Simulation summary

According to HSE06, substitutional CH2 on the S site in a freestanding 2H-MoS2 monolayer has a most stable charge with Fermi level in mid gap of 0.00 e and an only stable charge of 0.00 e.

At the rev-vdW-DF2 level, an adsorbed selenium atom on freestanding single-layer WSe2 (2H phase) under a biaxial tensile strain of 2% shows a most stable charge with Fermi level in mid gap of 0.00 e.

At the r2SCAN+rVV10 level, freestanding monolayer h-BN with O2 at the N site shows a most stable charge with Fermi level in mid gap of -1 e.

At the dielectric-dependent range-separated hybrid r2SCAN level, Au_W in free-standing monolayer 2H-WS2 shows a most stable charge with Fermi level in mid gap of 0.00 e, a highest stable charge of 1 e and a lowest stable charge of -1 e.

At the HSE06 level, free-standing 2H-MoTe2 ML with Ti at one Mo site and an H atom adsorbed beside it shows a most stable charge with Fermi level in mid gap of -1 e, a highest stable charge of 0.00 e and a lowest stable charge of -1 e.

According to HSE06, substitutional O2 on the Se site in a freestanding 2H-MoSe2 monolayer has a most stable charge with Fermi level in mid gap of 0.00 e and an only stable charge of 0.00 e.

At the r2SCAN+rVV10 level, Sb on Se's site in free-standing monolayer InSe shows a most stable charge with Fermi level in mid gap of -1 e.